Computed values

Task: estimate the rev-vdW-DF2//r²SCAN+rVV10 result for the reaction MoO2Cl2 → MoO2Cl* + Cl* at a full inhibitor layer of butyl(dimethylamino)dimethylsilane (bound by SiMe2(nBu)(NMe2) → SiC8H20N* + ½ H2; 2.0 per nm²) on Mo (110), bare (A = 1.54 nm² per cell) (remark: not checked against measurements; the inhibitors move aside, over an unknown barrier).
Answer: ΔE_rxn (separated reactants → adsorbed products) -3.82 eV

Q: What does r²SCAN+rVV10 give for the reaction [C2H3O2]* + Ru(tmm)(CO)3 → [C2H3O2]Ru(tmm)(CO)2* + CO (Ru(tmm)(CO)3 = tricarbonyl(trimethylenemethane)ruthenium) at a full inhibitor layer of acetic acid (bound by AcOH → C2H3O2* + ½ H2; 7.6 per nm²) on Ru (0001), bare (A = 1.57 nm² per cell) (remark: not checked against measurements)?
A: The ΔE_rxn (separated reactants → adsorbed products) is 1.41 eV and the E(separated products) − E(separated reactants) is 1.54 eV.

Q: What does r²SCAN+rVV10//rev-vdW-DF2 give for the reaction Si2* → 2 Si* on Al/Ir-terminated IrAl(110) (remark: not checked against measurements)?
A: The reaction energy relative to isolated adsorbed species, without coadsorbate interactions is -0.82 eV.

Task: estimate the optB88-vdW//rev-vdW-DF2 result for H2* → 2 H* on acac-precovered Rh(111) (2.5 acac/nm²) (1.57 nm² cell, acac: acetylacetonate) (remark: not checked against measurements).
Answer: reaction energy relative to isolated adsorbed species, without coadsorbate interactions -0.11 eV